{"formula": "α-quartz GeO2", "sg": "P3121", "case": "S migration by the interstitial mechanism, path: the lowest for long-range travel, charge +2", "xc": "hybrid DFT (HSE06)", "remark": "a rival form or path lies close; not checked against measurements", "lowest principal value of the saddle's elastic dipole less the ground state's orientation average (positive if it expands the crystal) [eV]": -6.6, "middle principal value of the saddle's elastic dipole less the ground state's orientation average (positive if it expands the crystal) [eV]": -3.2, "highest principal value of the saddle's elastic dipole less the ground state's orientation average (positive if it expands the crystal) [eV]": 2.9}
{"formula": "baddeleyite (zirconium oxide)", "case": "Pt diffusing interstitially, path: the lowest for long-range travel along one line, charge +2", "xc": "hybrid DFT (HSE06)", "remark": "a rival form or path lies close; not checked against measurements", "lowest principal value of the saddle's elastic dipole less the ground state's orientation average (positive if it expands the crystal) [eV]": -1.5, "middle principal value of the saddle's elastic dipole less the ground state's orientation average (positive if it expands the crystal) [eV]": 16.1, "highest principal value of the saddle's elastic dipole less the ground state's orientation average (positive if it expands the crystal) [eV]": 19.4}
{"formula": "cubic scandium(III) oxide", "sg": "Ia-3", "case": "He diffusing interstitially, path: the lowest for long-range travel, charge 0", "xc": "DFT (PBEsol)", "remark": "not checked against measurements", "lowest principal value of the saddle's elastic dipole less the ground state's orientation average (positive if it expands the crystal) [eV]": -0.5, "middle principal value of the saddle's elastic dipole less the ground state's orientation average (positive if it expands the crystal) [eV]": 2.1, "highest principal value of the saddle's elastic dipole less the ground state's orientation average (positive if it expands the crystal) [eV]": 5.8}
{"formula": "3C-silicon carbide", "sg": "F-43m", "case": "diffusion of Si-site Sb via Si vacancies, path: the lowest for long-range travel, charge +1", "xc": "DFT (PBEsol)", "remark": "not checked against measurements", "lowest principal value of the saddle's elastic dipole less the ground state's orientation average (positive if it expands the crystal) [eV]": -0.7, "middle principal value of the saddle's elastic dipole less the ground state's orientation average (positive if it expands the crystal) [eV]": 11.4, "highest principal value of the saddle's elastic dipole less the ground state's orientation average (positive if it expands the crystal) [eV]": 30.5}
{"formula": "cubic Y2O3", "sg": "Ia-3", "case": "In migration by the interstitial mechanism, path: the lowest for long-range travel, charge +3", "xc": "DFT (r2SCAN)", "remark": "not checked against measurements", "lowest principal value of the saddle's elastic dipole less the ground state's orientation average (positive if it expands the crystal) [eV]": -5.8, "middle principal value of the saddle's elastic dipole less the ground state's orientation average (positive if it expands the crystal) [eV]": 4.7, "highest principal value of the saddle's elastic dipole less the ground state's orientation average (positive if it expands the crystal) [eV]": 18.2}
{"formula": "cubic zinc(II) sulfide", "case": "diffusion of Zn-site Si via Zn vacancies, path: the lowest for long-range travel, charge 0", "xc": "DFT (r2SCAN)", "remark": "not checked against measurements", "lowest principal value of the saddle's elastic dipole less the ground state's orientation average (positive if it expands the crystal) [eV]": -7.3, "middle principal value of the saddle's elastic dipole less the ground state's orientation average (positive if it expands the crystal) [eV]": -5.1, "highest principal value of the saddle's elastic dipole less the ground state's orientation average (positive if it expands the crystal) [eV]": 1.8}
{"formula": "zircon-type ZrSiO4", "case": "Hf diffusing interstitially, path: the lowest for long-range travel along one line, charge +4", "xc": "DFT (PBEsol)", "remark": "not checked against measurements", "lowest principal value of the saddle's elastic dipole less the ground state's orientation average (positive if it expands the crystal) [eV]": -18.4, "middle principal value of the saddle's elastic dipole less the ground state's orientation average (positive if it expands the crystal) [eV]": 6.4, "highest principal value of the saddle's elastic dipole less the ground state's orientation average (positive if it expands the crystal) [eV]": 12.3}
{"formula": "zinc-blende Si0.5Ge0.5", "sg": "F-43m", "case": "Mn diffusing interstitially, an ordered alloy, path: the lowest for long-range travel, charge 0", "xc": "hybrid DFT (HSE06)", "remark": "an unconfirmed saddle; not checked against measurements", "lowest principal value of the saddle's elastic dipole less the ground state's orientation average (positive if it expands the crystal) [eV]": 1.6, "middle principal value of the saddle's elastic dipole less the ground state's orientation average (positive if it expands the crystal) [eV]": 2.3, "highest principal value of the saddle's elastic dipole less the ground state's orientation average (positive if it expands the crystal) [eV]": 4.7}
{"formula": "gallium(III) phosphide", "case": "Pd diffusing interstitially, path: the lowest for long-range travel, charge 0", "xc": "DFT (PBEsol)", "remark": "not checked against measurements", "lowest principal value of the saddle's elastic dipole less the ground state's orientation average (positive if it expands the crystal) [eV]": -0.4, "middle principal value of the saddle's elastic dipole less the ground state's orientation average (positive if it expands the crystal) [eV]": 1.6, "highest principal value of the saddle's elastic dipole less the ground state's orientation average (positive if it expands the crystal) [eV]": 2.8}
{"formula": "theta-aluminium oxide", "case": "diffusion of Al-site Zn via Al vacancies, path: the lowest for long-range travel along one line, charge -4", "xc": "DFT (r2SCAN)", "remark": "the pair may not be bound; a rival form or path lies close; not checked against measurements", "lowest principal value of the saddle's elastic dipole less the ground state's orientation average (positive if it expands the crystal) [eV]": 7.1, "middle principal value of the saddle's elastic dipole less the ground state's orientation average (positive if it expands the crystal) [eV]": 13.3, "highest principal value of the saddle's elastic dipole less the ground state's orientation average (positive if it expands the crystal) [eV]": 28.4}
{"formula": "MgO", "sg": "Fm-3m", "case": "Sb migration by the interstitial mechanism, path: the lowest for long-range travel, charge -1", "xc": "hybrid DFT (HSE06)", "remark": "not checked against measurements", "lowest principal value of the saddle's elastic dipole less the ground state's orientation average (positive if it expands the crystal) [eV]": -1.8, "middle principal value of the saddle's elastic dipole less the ground state's orientation average (positive if it expands the crystal) [eV]": 2.6, "highest principal value of the saddle's elastic dipole less the ground state's orientation average (positive if it expands the crystal) [eV]": 12.6}
{"formula": "zinc-blende boron nitride", "case": "Hf diffusing interstitially, path: the lowest for long-range travel, charge +4", "xc": "DFT (PBEsol)", "remark": "not checked against measurements", "lowest principal value of the saddle's elastic dipole less the ground state's orientation average (positive if it expands the crystal) [eV]": -17.0, "middle principal value of the saddle's elastic dipole less the ground state's orientation average (positive if it expands the crystal) [eV]": 11.3, "highest principal value of the saddle's elastic dipole less the ground state's orientation average (positive if it expands the crystal) [eV]": 28.9}
{"formula": "zircon-type hafnium orthosilicate", "case": "N diffusing interstitially, path: the lowest for long-range travel, charge +3", "xc": "hybrid DFT (HSE06)", "remark": "not checked against measurements", "lowest principal value of the saddle's elastic dipole less the ground state's orientation average (positive if it expands the crystal) [eV]": -1.5, "middle principal value of the saddle's elastic dipole less the ground state's orientation average (positive if it expands the crystal) [eV]": 4.8, "highest principal value of the saddle's elastic dipole less the ground state's orientation average (positive if it expands the crystal) [eV]": 8.2}
{"formula": "platinum", "case": "diffusion of Pt-site Ag via Pt vacancies, path: the lowest for long-range travel", "xc": "RPBE", "remark": "a rival form or path lies close; the same calculation in PBEsol missed its lab check", "lowest principal value of the saddle's elastic dipole less the ground state's orientation average (positive if it expands the crystal) [eV]": -0.7, "middle principal value of the saddle's elastic dipole less the ground state's orientation average (positive if it expands the crystal) [eV]": 3.2, "highest principal value of the saddle's elastic dipole less the ground state's orientation average (positive if it expands the crystal) [eV]": 9.2}
{"formula": "bromellite (beryllia)", "case": "Mo diffusing interstitially, path: the lowest for long-range travel within one plane, charge +2", "xc": "DFT (r2SCAN)", "remark": "the supercell may bias an open shell's anisotropy; not checked against measurements", "lowest principal value of the saddle's elastic dipole less the ground state's orientation average (positive if it expands the crystal) [eV]": -8.7, "middle principal value of the saddle's elastic dipole less the ground state's orientation average (positive if it expands the crystal) [eV]": -3.3, "highest principal value of the saddle's elastic dipole less the ground state's orientation average (positive if it expands the crystal) [eV]": 8.7}
{"formula": "Au", "sg": "Fm-3m", "case": "Zn migration by the vacancy mechanism, path: the lowest for long-range travel, on Au's site, paired with a vacancy of Au", "xc": "DFT (r2SCAN)", "remark": "a rival form or path lies close; the same calculation in PBEsol missed its lab check", "lowest principal value of the saddle's elastic dipole less the ground state's orientation average (positive if it expands the crystal) [eV]": 0.7, "middle principal value of the saddle's elastic dipole less the ground state's orientation average (positive if it expands the crystal) [eV]": 1.1, "highest principal value of the saddle's elastic dipole less the ground state's orientation average (positive if it expands the crystal) [eV]": 4.5}
{"formula": "W", "sg": "Im-3m", "case": "Mo migration by the vacancy mechanism, path: the lowest for long-range travel, on W's site, paired with a vacancy of W", "xc": "RPBE", "remark": "a rival form or path lies close; the same calculation in PBEsol missed its lab check", "lowest principal value of the saddle's elastic dipole less the ground state's orientation average (positive if it expands the crystal) [eV]": -4.3, "middle principal value of the saddle's elastic dipole less the ground state's orientation average (positive if it expands the crystal) [eV]": 4.4, "highest principal value of the saddle's elastic dipole less the ground state's orientation average (positive if it expands the crystal) [eV]": 4.4}
{"formula": "indium(III) phosphide", "case": "Sb diffusing interstitially, path: the lowest for long-range travel, charge +3", "xc": "DFT (r2SCAN)", "remark": "a rival form or path lies close; this method missed its lab check", "lowest principal value of the saddle's elastic dipole less the ground state's orientation average (positive if it expands the crystal) [eV]": -5.0, "middle principal value of the saddle's elastic dipole less the ground state's orientation average (positive if it expands the crystal) [eV]": -4.6, "highest principal value of the saddle's elastic dipole less the ground state's orientation average (positive if it expands the crystal) [eV]": 6.4}
{"formula": "θ-tantalum mononitride", "case": "diffusion of N-site C via N vacancies, path: the lowest for long-range travel within one plane", "xc": "DFT (PBEsol)", "remark": "a rival form or path lies close; a doubtful electronic state; not checked against measurements", "lowest principal value of the saddle's elastic dipole less the ground state's orientation average (positive if it expands the crystal) [eV]": -4.6, "middle principal value of the saddle's elastic dipole less the ground state's orientation average (positive if it expands the crystal) [eV]": 2.3, "highest principal value of the saddle's elastic dipole less the ground state's orientation average (positive if it expands the crystal) [eV]": 14.3}